{"compound": "Fe6PtNi", "space_group": "P4/mmm", "system": "uniaxial strain ∥ [100]: -1%", "method": "EAM (force field)", "volume [Å³/atom]": 11}
{"compound": "W2Mo2SeTe7", "space_group": "P3m1", "method": "DFT (PBE)", "average electron effective mass [m0]": 0.59}
{"compound": "Mo4Ge3Sn", "space_group": "R3m", "method": "PET-MAD-S 1.6 (machine-learned potential)", "formation energy per atom [eV atom⁻¹]": 0.4}
{"compound": "carobbiite (KF)", "system": "at a pressure of 10 GPa", "method": "DFT (PBE)", "remark": "doubtful", "hole conductivity effective mass (directional harmonic mean) [m0]": 2.592}
{"compound": "TiSiC2", "space_group": "P6_3mc", "method": "DFT (PBE)", "volume [Å³/atom]": 12}
{"compound": "Al2TeSe", "space_group": "R3m", "method": "PBE+D3(BJ)", "remark": "doubtful", "ε∞ (isotropic average)": 7.703, "directionally averaged long-wavelength refractive index": 2.775}
{"compound": "Li4Mn3O6", "space_group": "P1", "method": "PBE+U", "volume [Å³/atom]": 11}
{"compound": "BaTiO2S", "space_group": "Pm", "system": "-2.4% uniaxial strain along [010], other dimensions held", "method": "r2SCAN meta-GGA", "calculated smallest valence-to-conduction band gap at the same k-point [eV]": 2.078}